DFT results

We ran r2SCAN on wurtzite AlN with Mg on 16.7% of the cation sites and Ta on 8.33% of the cation sites ((0001) film at +2% biaxial strain, one quasi-random Al36Mg8Ta4N48 cell) (remark: not checked against measurements) and found that its a lattice parameter is 3.247 Å and its c lattice parameter is 4.949 Å.
We ran harmonic transition-state theory on optB88-vdW//rev-vdW-DF2 on the dissociation of adsorbed SiH3Cl into adsorbed SiH2Cl and H on O-covered, Si-terminated tetragonal MoSi2(112) (12.1 O nm⁻²) (in-plane cell area 1.24 nm²) (remark: the same calculation in rev-vdW-DF2 missed its lab check on clean surfaces' barriers; the surface itself rearranges; the layer has a lower arrangement that the search missed; may include a further rebuilding of the surface) and found that its log10(k1/s⁻¹), forward step, T = 200 °C is -1.5, its log10(k1/s⁻¹), forward step, T = 300 °C is 0.9, its log10(k1/s⁻¹), forward step, T = 400 °C is 2.7 and its log10(k_rev/s⁻¹) at 300 °C, per site at unit coverages is 1.1.
We ran HSE06 on an O vacancy with added H near the interface of amorphous SiO2 on amorphous InGaZnO4 (model 2) (1.7 Å into the amorphous SiO2 from interface 1) (remark: one site in one model; includes a wider rearrangement of the stack; its depth differs with its charge; not checked against measurements) and found that its binding energy Eb referenced to an isolated H atom, positive for a bound state, for the Fermi level at the conduction band minimum of amorphous InGaZnO4 is 2.92 eV.
We ran LAK on r2SCAN geometries on Ge-site-doped SiGe (F-43m) with 3.7×10²⁰ Ga atoms per cm³ (1.56% of that sublattice) (ordered alloy supercell, periodic charge-neutral doping, pristine r2SCAN lattice constants, SOC not included) (remark: not checked against measurements) and found that its valence-band shift ΔEv relative to the undoped crystal, aligned at the host cores is 0.068 eV, its retained spectral weight at the valence band maximum (VBM) is 96 %, its Ga share of the VB edge is 2.5 %, its doping-induced conduction band edge shift (aligned at the host cores) is 0.029 eV, its spectral weight retained by the conduction band edge is 99 % and its Ga character of the CBM is 0.4 %.
We ran ωB97X-D3(BJ) on gaseous AuCl2 (name: gold dichloride) and found that its Hirshfeld charge q(Au) is 0.35 e, its Hirshfeld charge q(Cl) per atom is -0.17 e, its integrated spin density on the Au atom (Hirshfeld partitioning) is 0.41 and its Hirshfeld spin density on each chlorine atom is 0.30.
When Y3Os8B6 (space group Fmmm) (r2SCAN structure, axes a < b < c) is calculated with LAK, the product of bulk resistivity and electron mean free path for current along a, with constant mean free path is 15.2 ×10⁻¹⁶ Ω m², the product of bulk resistivity and electron mean free path for current along b, with constant mean free path is 18.2 ×10⁻¹⁶ Ω m², the ρ₀λ product along c (constant mean free path approximation) is 15.5 ×10⁻¹⁶ Ω m² and the ρ×λ figure of merit (constant mean free path, from the isotropic average of the conductivity tensor) is 16.2 ×10⁻¹⁶ Ω m².
We ran r2SCAN+rVV10 on the etch step (*O)(*Si)(*SiH)SiF + HF(g) + H2O(g) → (*O)(*SiH)SiF2 + *SiH + H2O(g) (HF breaking the Si-Si back bond, with H2O as the proton's relay; O inserted in one of its back bonds) on H-terminated Si(100)-(2×1) (one H per dimer atom) (simulation cell of 1.18 nm²) and found that its zero-point vibrational energy (ZPVE) correction to the coadsorption energy of the two unreacted molecules is 0.17 eV and its ΔZPE of reaction (isolated reactants to isolated products) is 0.04 eV.
We ran LDA on monoclinic (P21/c) HfO2 with Sr on 3.12% of the cation sites and compensating vacancies on 1.56% of the O sites (clamped to the polar phase's (001) plane at +1% biaxial strain, in its own lowest orientation, one quasi-random Hf31SrO63 cell) (remark: not checked against measurements) and found that its mean static dielectric constant at fixed strain is 18.0, its static κ normal to the film at fixed strain, long axis out-of-plane, 2-fold axis in-plane is 15.0, its tr(ε∞)/3 is 4.95, its smallest principal static relative permittivity, strain-clamped is 14.7, its intermediate principal value of the clamped static dielectric tensor is 19.4 and its highest principal component of the static clamped-strain permittivity is 19.9.
We ran r2SCAN+rVV10 on a loss peak (mostly the antisymmetric N-H stretch of weakly hydrogen-bonded NH2 bonded to Si) in the infrared difference spectrum (after less before, reacting groups only, field normal to the surface, 20 cm-1 line width) of the step N-H* + MoF6 → N-MoF5* + HF on β-Si3N4(0001) with surface densities of 6.0 nm⁻² for NH2 and 6.0 nm⁻² for NH (in-plane cell area of 1.5 nm²) (remark: not checked against measurements; the product may have lower forms) and found that its IIR lost per cell (one line of equal height) is 23 km/mol.
When the gas-phase reaction SeMe(iBu) → SeMe + iBu is calculated with ωB97M(2)//PBE0-D3(BJ), the DH_298 (bond dissociation enthalpy) is 266.7 kJ/mol.
When the gas-phase reaction PdCl → Pd + Cl is calculated with ωB97M(2)//PBE0-D3(BJ) (remark: not checked against measurements), the DH_298 (bond dissociation enthalpy) is 274.2 kJ/mol.
We ran HSE06 on r2SCAN+rVV10 geometries on anatase (TiO2)_16 containing 1 substitutional Sn at Ti positions (fully relaxed, space group P-4m2) (remark: not checked against measurements) and found that its computed VBM–CBM gap is 3.75 eV.